DFT results

| crystal | case | theory | remark | singlet–triplet electronic energy gap (ES − ET) [eV] |
|---|---|---|---|---|
| gaseous PdCl2 | name: palladium dichloride | ωB97M-V//ωB97X-D3(BJ) | the singlet is spin-contaminated, so the true gap is probably about twice this | 0.19 |
| gaseous MoSF2 | name: difluorosulfidomolybdenum | PBE0-D3(BJ)//ωB97X-D3(BJ) | the singlet is spin-contaminated, so the true gap may differ much | 0.26 |
| gaseous SeOCl⁻ | triplet, anion of: chlorooxoselenium | PBE0-D3(BJ)//ωB97X-D3(BJ) | a ground state's spin is unsure | 0.07 |
| gaseous MoCl2Br2 | name: dibromodichloromolybdenum | r2SCAN-D4//ωB97X-D3(BJ) | the singlet is spin-contaminated, so the true gap is probably about twice this | 0.41 |
| gaseous Ta(NMe2)2⁻ | triplet, anion of: bis(dimethylamido)tantalum | r2SCAN-D4//ωB97X-D3(BJ) | the singlet is spin-contaminated, so the true gap is probably about twice this | -0.01 |
| gaseous TaHF⁺ | triplet, cation of: fluorohydridotantalum | B2GP-PLYP-D3(BJ)//ωB97X-D3(BJ) | the singlet is spin-contaminated, so the true gap is probably about twice this | 0.26 |
| gaseous Ni(dmamp)⁻ | triplet, anion of: (1-dimethylamino-2-methyl-2-propoxo)nickel | ωB97M-V//ωB97X-D3(BJ) | the singlet is spin-contaminated, so the true gap is probably about twice this; a ground state's spin is unsure | 0.14 |
| gaseous TaMeCl3⁻ | triplet, anion of: trichloro(methyl)tantalum | PBE0-D3(BJ)//ωB97X-D3(BJ) | the singlet is spin-contaminated, so the true gap may differ much; a ground state's spin is unsure | 0.19 |
| gaseous RuMe3⁺ | triplet, cation of: trimethylruthenium | PBE0-D3(BJ)//ωB97X-D3(BJ) | the singlet is spin-contaminated, so the true gap is probably about twice this | 0.37 |
| gaseous CoF(CO)3 | name: tricarbonylfluorocobalt | B2GP-PLYP-D3(BJ)//ωB97X-D3(BJ) | a ground state's spin is unsure; spin-contaminated | -0.28 |
| gaseous Nb(OMe)2⁺ | triplet, cation of: dimethoxoniobium | ωB97M-V//ωB97X-D3(BJ) | the singlet is spin-contaminated, so the true gap is probably about twice this | 0.34 |
| gaseous SnH⁻ | triplet, anion of: tin monohydride | r2SCAN-D4//ωB97X-D3(BJ) | the singlet is spin-contaminated, so the true gap is probably about twice this | 0.20 |